amorphous SiO2 with 4.1 OH per nm², reaction Mo(CO)6 → Mo(CO)5* + CO at a full inhibitor layer of bis(dimethylamino)dimethylsilane (bound by SiMe2(NMe2)2 + H* → SiC4H12N* + C2H7N; 2.1 per nm²), 1.45 nm² cell, gas at 10 Pa by transition-state theory on r2SCAN+rVV10 (remark: not checked against measurements; one patch of a glass that a learned potential made; the slab has a lower form; with estimated vibrations) → log10 of the desorption rate constant of the gaseous product in s⁻¹ at 250 °C 12.8, log10 of the reaction probability per surface collision at 250 °C -14.5